DFT results

Calculations on the (001) surface of Pt4Ag [C2/m] (12.0 Å film) with DFT (LDA) (remark: doubtful: it includes the strain energy of another functional's geometry) yield a surface energy of 2.47 J/m2.
Calculations on NiBi2O6 [P42/mnm] with DFT-HSE06 yield a density of states within about 0.4 eV of the Fermi level of 0.085 states/eV per atom and a spin polarisation near the Fermi level of 80.69 %.
Calculations on CoNiPt2 [P-1] with HISS yield a net magnetic moment of 0.93 μB/atom.
Calculations on Ba2AgGa4Ge3 [C222] with r2SCAN+D3(BJ) yield a density of states within about 0.4 eV of the Fermi level of 0.318 states/eV per atom.
Calculations on the (010) surface of ZnWO4 [P21/c] (7.0 Å film) with WC yield an electron affinity of 5.07 eV.
With DFT-PBEsol, we obtain for a (11-20)-oriented surface of Li2BaCaP2 [P-3m1] (6.6 Å slab) a surface energy of 0.82 J/m2.
With DFT-PBEsol, we obtain for Hf6In2N [P-3m1] a reflectance at 589 nm of 52.29 %, a refractive index at 589 nm of 3.084, an extinction coefficient at 589 nm of 3.029, a refractive index at 193 nm of 1.902 and an extinction coefficient at 193 nm of 1.950.
Calculations on a neutral Ag-on-Ca antisite in CaYAgIn [F-43m] (32-atom host supercell, chemical potentials taken from the elemental phases) with DFT-r2SCAN yield a formation energy of 1.22 eV.
With r2SCAN+D3(BJ), we obtain for a sheet of ScSeCl [Pmmn] (3 layers) an ionization energy of 6.36 eV.
With DFT-HSE06, we obtain for a neutral O vacancy (4-fold site) in Cu2MoO5 [C2/m] (32-atom host supercell, chemical potentials taken from the elemental phases) (remark: doubtful: it includes the strain energy of another functional's geometry) a formation energy of 2.97 eV.
With r2SCAN+SOC, we obtain for a neutral Mg vacancy (site 3 of 5) in ordered Mg7In0.5Ga0.5 [P4/mmm] (supercell size: 64 atoms) (remark: doubtful) a density of states within about 0.4 eV of the Fermi level of 0.350 states/eV per atom.
Calculations on MnFe2Ge [F-43m] with DFT-HSE06 yield a density of states within about 0.2 eV of the Fermi level of 0.294 states/eV per atom, a spin polarisation near the Fermi level of -17.28 % and a largest spin moment on one atom of 3.549 μB.